Computed values

When Mo(CO)6 adsorbed on a full inhibitor layer of N,N-dimethylaniline (bound by PhNMe2 → C8H10N* + ½ H2; 2.0 per nm²) on clean Mo(110) surface (A = 1.54 nm² per cell) is calculated with r²SCAN+rVV10, the closest approach of the molecule's O to any inhibitor H atom is 2.40 Å, the z(Mo, precursor) − z(top heavy atom, undisturbed layer) is 2.6 Å and the Bader net charge of the adsorbate is -0.12 e.

We ran transition-state theory on optB88-vdW//r²SCAN+rVV10 on (cyclopentadienyl)trimethoxohafnium adsorbed on a full inhibitor layer of aniline (bound by aniline + OH* → C6H6N* + H2O; 4.2 per nm²), less one molecule per cell, on amorphous HfO2 with 6.7 OH per nm² (1.19 nm² cell) (remark: not checked against measurements; it binds more strongly between the inhibitors; one patch of a glass that a learned potential made; rates may be too high at low temperature; with estimated vibrations) and found that its Arrhenius activation energy for molecular desorption (250 °C) is 1.10 eV, its lg(k_des/s⁻¹), molecular desorption, T = 150 °C is 5.2, its lg(k_des/s⁻¹), molecular desorption, T = 250 °C is 7.7 and its lg(k_des/s⁻¹), molecular desorption, T = 350 °C is 9.4.

When the reaction [C8H17O3P]H* + MoCl5 → [C8H17O3P]MoCl4* + HCl at a full inhibitor layer of octylphosphonic acid (bound by OctPO3H2 + OH* → PC8H18O3* + H2O; 4.1 per nm²), less one molecule per cell, on amorphous SiO2 with 4.1 OH per nm² (1.45 nm² cell, gas at 10 Pa) is calculated with transition-state theory on optB88-vdW//r²SCAN+rVV10 (remark: not checked against measurements; a chelated product may be lower; from a constrained structure, not a true saddle; one patch of a glass that a learned potential made; the products lie above the transition state; the reference layer relaxed to a lower form; the slab has a lower form; with estimated vibrations), the log10 of the net rate per site in s⁻¹ at 250 °C, ignoring competing reactions is -5.4, the log10 of the net rate per site in s⁻¹ at 400 °C, ignoring competing reactions is -4.3 and the log10 of the net rate per site in s⁻¹ at 550 °C, ignoring competing reactions is -3.7.

We ran RPBE//r²SCAN+rVV10 on H2 adsorbed on a full inhibitor layer of diethyl sulfide (bound by Et2S → C2H5S* + C2H5*; 2.7 per nm²) on clean W(110) surface (A = 1.48 nm² per cell) (remark: r2SCAN+rVV10 missed its lab check on layers' densities and losses; the reference surface relaxed to a lower form) and found that its energy of molecular adsorption, with negative values meaning bound is 0.01 eV.

We ran transition-state theory on rev-vdW-DF2//r²SCAN+rVV10 on the reaction Hf(NMe2)4 → C8H23HfN4* + H* (by C-H scission; Hf(NMe2)4 = tetrakis(dimethylamido)hafnium) at a full inhibitor layer of acetic acid (bound by AcOH → C2H3O2* + ½ H2; 7.2 per nm²), less one molecule per cell, on clean Pt(111) surface (in-plane cell area 1.67 nm², pressure of the gas 10 Pa) (remark: not checked against measurements; a product has no bond to the surface, and might desorb; assumes that the H is carried off; from a constrained structure, not a true saddle; with estimated vibrations) and found that its log10 of the net rate per site in s⁻¹ at 150 °C, ignoring competing reactions is -11.2, its log10 of the net rate per site in s⁻¹ at 250 °C, ignoring competing reactions is -10.2 and its log10 of the net rate per site in s⁻¹ at 350 °C, ignoring competing reactions is -9.5.

When H2 adsorbed on TiN(111) with 1 ML of O in the next N positions and H on 1/3 of the O, holding the O-MoOCl₃* left by O-H* + MoOCl₄ → O-MoOCl₃* + HCl (A = 0.93 nm² per cell) is calculated with r²SCAN+rVV10 (remark: not checked against measurements; the precursor's own reaction is doubtful), the energy of molecular adsorption, with negative values meaning bound is -0.09 eV.

We ran r²SCAN+rVV10 on the reaction O-[C6H12BO2]* + MoCl5 → O-MoCl4* + [C6H12BO2]Cl at a full inhibitor layer of pinacolborane (bound by HBpin + H* → BC6H12O2* + H2; 2.7 per nm²), less one molecule per cell, on a-Al₂O₃ with a surface OH coverage of 7.2 per nm² (A = 1.11 nm² per cell) (remark: an unconfirmed saddle; one patch of a glass that a learned potential made; the slab has a lower form) and found that its partial charge of the reacting O atom at the transition state from Bader analysis is -1.11 e, its partial charge of the reacting B atom at the transition state from Bader analysis is 2.31 e, its partial charge of the reacting Mo atom at the transition state from Bader analysis is 2.26 e and its partial charge of the reacting Cl atom at the transition state from Bader analysis is -0.73 e.

When the reaction Ru(EtCp)2 → C14H17Ru* + H* (by C-H scission; Ru(EtCp)2 = bis(ethylcyclopentadienyl)ruthenium) at a full inhibitor layer of butanethiol (bound by BuSH + OH* → C4H9S* + H2O; 4.1 per nm²) on OH-terminated a-MoO₃ (4.1 OH/nm²) as a model for molybdenum native oxide (in-plane cell area 1.46 nm², pressure of the gas 10 Pa) is calculated with transition-state theory on rev-vdW-DF2//r²SCAN+rVV10 (remark: not checked against measurements; a higher saddle may lie on the way; a surface atom is drawn up, over an unknown barrier; from a constrained structure, not a true saddle; its electronic state is in doubt; one patch of a glass that a learned potential made; the product can fall back, so it assumes a further step that takes 1 s; with estimated vibrations), the log10 of the net rate per site in s⁻¹ at 150 °C, ignoring competing reactions is -25.5, the log10 of the net rate per site in s⁻¹ at 250 °C, ignoring competing reactions is -23.3 and the log10 of the net rate per site in s⁻¹ at 350 °C, ignoring competing reactions is -21.7.

When the reaction Ru(chd)(cymene·H)* + H2 → RuH(chd)* + cymene·H2 (with further changes of bonds) on amorphous WO3 with 4.1 OH per nm² (a model of tungsten's native oxide), carrying the product of O-H* + Ru(cymene)(chd) → O-Ru(chd)(cymene·H)* (in-plane cell area 1.46 nm², pressure of the gas 10 Pa) is calculated with transition-state theory on rev-vdW-DF2//r²SCAN+rVV10 (remark: not checked against measurements; a lower path may exist; one patch of a glass that a learned potential made), the Arrhenius parameter E_a for the rate constant from the adsorbed state at 250 °C is 1.06 eV, the log10(k/s⁻¹) from the adsorbed state at 250 °C is 1.1 and the log10 of the reaction probability at 250 °C is -11.2.

When the reaction O-H* + Ru(C6H6)(chd) → O-Ru(chd)(C6H6·H)* (Ru(C6H6)(chd) = (benzene)(1,3-cyclohexadiene)ruthenium) on m-ZrO₂(1̄11) hydroxylated with 4.5 bridging OH nm⁻² (A = 1.33 nm² per cell) is calculated with HSE06-D3(BJ)//r²SCAN+rVV10 (remark: not checked against measurements), the ΔE_rxn (separated reactants → adsorbed products, surface annealed) is 0.18 eV.

When the reaction O-H* + MoF6 → O-MoF5* + HF on hydroxylated rutile SnO₂(110) (4.7 terminal and 4.7 bridging OH per nm²) (in-plane cell area 1.29 nm², pressure of the gas 10 Pa) is calculated with transition-state theory on HSE06-D3(BJ)//r²SCAN+rVV10 (remark: r2SCAN+rVV10 missed its lab check on sticking probabilities; a lower path may exist; a proton moves first, over the path's highest saddle; includes a surface proton's move; other bonds change too; sensitive to the slab's thickness), the log10 of the net rate per site in s⁻¹ at 150 °C, ignoring competing reactions is 3.9, the log10 of the net rate per site in s⁻¹ at 250 °C, ignoring competing reactions is 3.1, the log10 of the net rate per site in s⁻¹ at 350 °C, ignoring competing reactions is 2.5 and the log10 of the net rate per site in s⁻¹ at 450 °C, ignoring competing reactions is 2.1.

We ran transition-state theory on rev-vdW-DF2//r²SCAN+rVV10 on the reaction MoO2Br2 → MoO2Br* + Br* on amorphous-like RuO₂ layer on Ru(0001) with 3.8 surface OH per nm² (modelling Ru's native oxide) (in-plane cell area 1.57 nm², pressure of the gas 10 Pa) (remark: this method missed its lab check on sticking probabilities; includes a change of the surface's moments; its electronic state is in doubt; one patch of a glass that a learned potential made; the adsorbed molecule has a nearly broken bond; the product can fall back, so it assumes a further step that takes 1 s; the product may have a lower form; the saddle may be that of another motion; with estimated vibrations) and found that its log10 of the net rate per site in s⁻¹ at 150 °C, ignoring competing reactions is -8.6, its log10 of the net rate per site in s⁻¹ at 250 °C, ignoring competing reactions is -7.0, its log10 of the net rate per site in s⁻¹ at 350 °C, ignoring competing reactions is -7.6 and its log10 of the net rate per site in s⁻¹ at 450 °C, ignoring competing reactions is -8.6.

We ran HSE06-D3(BJ)//r²SCAN+rVV10 with a ωB97M-V cluster correction on the reaction Ge-H* + MoOCl4 → Ge-MoOCl3* + HCl on Ge(100)-(2×1), with one H on each dimer atom (1.28 nm² cell) (remark: not checked against measurements) and found that its reaction energy to the adsorbed products, relative to the separated reactants is -0.93 eV, its reaction energy including product desorption, relative to the separated reactants is -0.66 eV and its gaseous product desorption energy is 0.27 eV.

We ran transition-state theory on optB88-vdW//r²SCAN+rVV10 on methoxo(methyl)bis(methylcyclopentadienyl)hafnium adsorbed on amorphous Si3N4 with 4.3 F and 4.3 NH per nm² (1.16 nm² cell) (remark: not checked against measurements; one patch of a glass that a learned potential made; the slab has a lower form) and found that its Arrhenius activation energy for molecular desorption (250 °C) is 1.09 eV, its lg(k_des/s⁻¹), molecular desorption, T = 150 °C is 5.9, its lg(k_des/s⁻¹), molecular desorption, T = 250 °C is 8.5, its lg(k_des/s⁻¹), molecular desorption, T = 350 °C is 10.1 and its lg(k_des/s⁻¹), molecular desorption, T = 450 °C is 11.3.

When tricarbonyl(trimethylenemethane)ruthenium adsorbed on a full inhibitor layer of butylphosphonic acid (bound by BuPO3H2 → PC4H10O3* + ½ H2; 5.4 per nm²) on clean Co(0001) surface (A = 1.47 nm² per cell) is calculated with r²SCAN+rVV10, the closest approach of the molecule's O to any inhibitor H atom is 2.60 Å, the z(Ru, precursor) − z(top heavy atom, undisturbed layer) is 3.6 Å and the Bader net charge of the adsorbate is -0.01 e.

When (cyclopentadienyl)tris(dimethylamido)hafnium adsorbed on Si(100)-2×1 fully covered by H–Si–Si–NH₂ dimers with the same orientation along the row (A = 1.18 nm² per cell) is calculated with transition-state theory on HSE06-D3(BJ)//r²SCAN+rVV10 (remark: not checked against measurements), the Arrhenius activation energy for molecular desorption (250 °C) is 0.71 eV, the lg(k_des/s⁻¹), molecular desorption, T = 150 °C is 10.8 and the lg(k_des/s⁻¹), molecular desorption, T = 250 °C is 12.5.